{"formula": "La6Bi3Sb2Se", "sg": "C2/m", "xc": "r2SCAN+rVV10", "cell volume per atom [Å^3/atom]": 34.5}
{"formula": "Ba3TeO6", "sg": "R-3", "xc": "r2SCAN", "computed band gap [eV]": 3.31}
{"formula": "Mg5Ag6Zn", "sg": "Immm", "xc": "r2SCAN", "cell volume per atom [Å^3/atom]": 17.6}
{"formula": "Rb2ThCl8", "sg": "C2/m", "xc": "r2SCAN+rVV10", "minimum Cl–Cl interatomic distance [Å]": 2.06, "distance between the nearest thorium and chlorine atoms [Å]": 2.69, "distance between the nearest rubidium and chlorine atoms [Å]": 3.18}
{"formula": "Mg2AgAl2", "sg": "C2/m", "xc": "r2SCAN", "bulk resistivity times mean free path along the axis where the product is largest [×10⁻¹⁶ Ω m²]": 18.4}
{"formula": "C4H18Cl6Hg3N2O2S2", "sg": "P-1", "xc": "r2SCAN+rVV10", "mean atoms-in-molecules (AIM) charge on N [e]": -1.14, "mean atoms-in-molecules (AIM) charge on H [e]": 0.34, "mean atoms-in-molecules (AIM) charge on Hg [e]": 0.79, "mean atoms-in-molecules (AIM) charge on C [e]": 0.10, "mean atoms-in-molecules (AIM) charge on O [e]": -1.24, "mean atoms-in-molecules (AIM) charge on S [e]": -0.18}
{"formula": "BaLa2F8", "sg": "C2/m", "xc": "r2SCAN+SOC", "r²SCAN bandgap including SOC [eV]": 7.26}
{"formula": "NiTe6O13", "sg": "R-3", "xc": "r2SCAN+U", "elastic stiffness constant C11 [GPa]": 110, "elastic stiffness constant C12 [GPa]": 26.7, "elastic stiffness constant C13 [GPa]": 15.8, "elastic stiffness constant C33 [GPa]": 118, "elastic stiffness constant C44 [GPa]": 25.5, "elastic stiffness constant C14 [GPa]": 2.2}
{"formula": "C14H18N2O", "sg": "P-1", "xc": "r2SCAN+rVV10", "cell volume per atom [Å^3/atom]": 8.3}
{"formula": "Y4Rh2Ga", "sg": "R-3m", "xc": "r2SCAN", "unscreened Drude plasma frequency ħω_p [eV]": 3.53, "lowest bare plasma energy over all polarisations [eV]": 3.47, "ħω of the lowest plasmon [eV]": 11.85, "localized surface plasmon resonance quality factor −ε1/ε2 at 633 nm": 0.06, "fraction of incident sunlight absorbed by an opaque specimen [%]": 46, "visible light transmission (VLT) through a 10 nm film [%]": 37}
{"formula": "Fe10Si", "sg": "C2/m", "xc": "r2SCAN", "magnetic moment per atom [μB per atom]": 2.29}
{"formula": "Mg4In5Sn", "sg": "P4/mmm", "xc": "r2SCAN", "number of electrons in occupied 5s states per In atom": 1.4, "mean energy of the filled indium 5s states measured from the Fermi level [eV]": -5.25, "number of electrons in occupied 5p states per In atom": 2.5, "mean energy of the filled indium 5p states measured from the Fermi level [eV]": -3.13, "number of electrons in occupied 5s states per Sn atom": 1.7, "mean energy of the filled tin 5s states measured from the Fermi level [eV]": -6.35}
{"formula": "LaAuAl5", "sg": "P4/mmm", "xc": "r2SCAN", "CIELAB lightness L*": 80, "CIELAB a* (+ red, − green)": 0.00, "yellowness (b*)": -3, "colour coordinate C* (CIELAB)": 3}
{"formula": "Rb2Li14Hf3O14", "sg": "Immm", "xc": "r2SCAN", "cell volume per atom [Å^3/atom]": 10.6}
{"formula": "C18H15AlCl3P", "sg": "P-1", "xc": "r2SCAN+rVV10", "average volume of aluminum atoms by Bader partitioning [Å³]": 4.8, "average volume of carbon atoms by Bader partitioning [Å³]": 11.8, "average volume of phosphorus atoms by Bader partitioning [Å³]": 13.2, "average volume of hydrogen atoms by Bader partitioning [Å³]": 6.8, "average volume of chlorine atoms by Bader partitioning [Å³]": 35.6}
{"formula": "CoNi2Zn4", "sg": "I4/mmm", "xc": "r2SCAN", "cell volume per atom [Å^3/atom]": 12.8}
{"formula": "Cs3Ac3PaS8", "sg": "R-3m", "xc": "r2SCAN+rVV10", "energy separation to the next valence band of the same spin [eV]": 2.26, "separation of the valence-band edges of the two spin channels [eV]": 2.31}
{"formula": "SrPd9Al2", "sg": "I41/amd", "xc": "r2SCAN", "absorptive part of the interband relative permittivity at 0.5 eV": 60, "absorptive part of the interband relative permittivity at 0.75 eV": 29, "absorptive part of the interband relative permittivity at 1 eV": 21, "absorptive part of the interband relative permittivity at 1.25 eV": 20, "absorptive part of the interband relative permittivity at 1.5 eV": 19, "absorptive part of the interband relative permittivity at 2 eV": 19}
{"formula": "Sc3NiGe3", "sg": "C2/m", "xc": "r2SCAN", "cell volume per atom [Å^3/atom]": 17.6}
{"formula": "V2PtN", "sg": "R-3m", "xc": "r2SCAN", "absorptive part of the interband relative permittivity at 0.5 eV": 76, "absorptive part of the interband relative permittivity at 0.75 eV": 46, "absorptive part of the interband relative permittivity at 1 eV": 43, "absorptive part of the interband relative permittivity at 1.25 eV": 40, "absorptive part of the interband relative permittivity at 1.5 eV": 36, "absorptive part of the interband relative permittivity at 2 eV": 30}
{"formula": "FrRu2O8", "sg": "R-3m", "xc": "r2SCAN", "real dielectric function ε1(633 nm)": 5.0, "optical dielectric constant (imaginary part, 633 nm)": 0.01}
{"formula": "MoNi6Zn", "sg": "Pmm2", "xc": "r2SCAN", "number of electrons in occupied 4d states per Mo atom": 5.4, "mean energy of the filled molybdenum 4d states measured from the Fermi level [eV]": -3.46, "number of electrons in occupied 3d states per Ni atom": 8.9, "mean energy of the filled nickel 3d states measured from the Fermi level [eV]": -2.07, "number of electrons in occupied 3d states per Zn atom": 10, "mean energy of the filled zinc 3d states measured from the Fermi level [eV]": -7.32}
{"formula": "La6BiP2Te3", "sg": "C2/m", "xc": "r2SCAN+rVV10", "computed band gap [eV]": 0.00}
{"formula": "C5H9N9", "sg": "P21/m", "xc": "r2SCAN+rVV10", "energy separation between the two highest valence bands [eV]": 0.00}